Simulation summary

formula & space group & functional & result \\
\hline
V4SbSe8 & I-4m2 & r²SCAN & shortest V–Se bond length 2.42 angstrom; shortest Sb–Se bond length 2.64 angstrom \\
Ba₂Sn₇ & R3̄m & r²SCAN & imaginary part of the interband dielectric function at 0.5 eV 156; imaginary part of the interband dielectric function at 0.75 eV 91; imaginary part of the interband dielectric function at 1 eV 62; imaginary part of the interband dielectric function at 1.25 eV 39; imaginary part of the interband dielectric function at 1.5 eV 29; imaginary part of the interband dielectric function at 2 eV 18 \\